Hf6CuAs2(10-10) surface (space group P-62m, #189), 6.3 Å thick | r2SCAN | mean nearest-neighbour (NN) spacing: 2.709 angstrom | film thickness measured between the outermost atomic centers: 4.761 angstrom | minimum distance between any two atoms: 2.629 angstrom
ZrIrIn5 (space group P4/mmm, #123) | HSEsol | average DOS within approximately ±0.4 eV of the Fermi level: 0.350 states/eV per atom
Sc3CoRh2Pt6 (space group C2/m, #12) | HSE06 | magnetic moment: 0.28 Bohr magnetons per atom
TiMo3Ga2C2 (space group P3m1, #156) | HSE06 | average DOS within approximately ±0.4 eV of the Fermi level: 0.342 states/eV per atom
TiPtNiZn (space group I-4m2, #119), neutral Ti-on-Zn antisite, relative to the pure elements, supercell of 32 atoms | BEEF-vdW (remark: doubtful: it includes the strain energy of another functional's geometry) | defect formation enthalpy ΔH_f: 0.40 eV
TlAsSe3 (space group P21, #4) | PBEsol | formation enthalpy: -0.13 eV per atom
Ti3Ni, (001) film, about 8 Å thick, with iron in place of the outermost nickel | HSE06 | theoretical band gap E_g: 0.00 eV
Cr2Pd9Sb (space group P4/mmm, #123), neutral Sb-on-Pd antisite (site 1 of 4), 24-atom supercell | MS-PBEl (remark: doubtful) | net spin magnetisation per cell: 13.78 Bohr magnetons
ordered Ga0.5Al0.5Sb (space group P-4m2, #115) | HSE06 | theoretical maximum bandgap in the neighbourhood of the Fermi energy: 1.268 eV | theoretical energy separation between the highest filled and lowest empty states: 1.268 eV
Fe3Co4NiB4 (space group Cm, #8), substitutional Ru on the Fe site (next to 4 B, 5 Co, 3 Fe and 3 Ni), sublattice concentration 1/9 | LDA | average DOS within approximately ±0.4 eV of the Fermi level: 0.973 states/eV per atom | spin polarization ratio near the Fermi energy: -37.66 % | net spin magnetisation per cell: 27.2 Bohr magnetons | largest on-site spin moment: 2.049 Bohr magnetons
Ba3Ga4Si2(110) surface (space group C2/m, #12), 12.1 Å thick | PBEsol | average DOS within approximately ±0.2 eV of the Fermi level: 0.558 states/eV per atom
Ag2In, (101) film, about 8 Å thick ({610} on the underlying cubic axes) | HSE06 | theoretical band gap E_g: 0.00 eV